RuMo3CN (#5); rev-vdW-DF2; calculated band gap 0.00 eV
GaAlCuAgSe4 (#6); DFT (r2SCAN); calculated band gap 0.38 eV
In2AuNiPd (#156); vdW-DF-C09; calculated band gap 0.00 eV
YClBr2 (#12); DFT (LDA); calculated band gap 3.65 eV
K2CsAt3(10-10) surface (#164), 18.1 Å film; DFT (r2SCAN); calculated band gap 2.72 eV
ZnHf5 (#123); HSE03; calculated band gap 0.00 eV
PtUGe (#44); hybrid DFT (HSE06); calculated band gap 0.00 eV
NiCs2Cl5 (#107); hybrid DFT (HSE06); calculated band gap 1.85 eV
SnCu2Br6 (#148); r2SCAN+D3(BJ); calculated band gap 0.45 eV
CuHf4P(101) surface (#124), 4.0 Å film; hybrid DFT (HSE06); calculated band gap 0.00 eV
Al2AgAu2Mg(10-10) surface (#164), 11.6 Å film; N12; calculated band gap 0.00 eV
Zn3Rh2Ca4 (#12); SG4; calculated band gap 0.00 eV
RhSrO6I (#149); hybrid DFT (HSE06); calculated band gap 3.62 eV
TaPt3Ni (C2/c), (001) surface, 8.9 Å film; SOGGA; calculated band gap 0.00 eV
Mn4Fe2PtNi3 (P4mm), (110) surface, 4.0 Å film; HISS; calculated band gap 0.00 eV
Pd12SnBiAs2 (P2/m); DFT (r2SCAN); calculated band gap 0.00 eV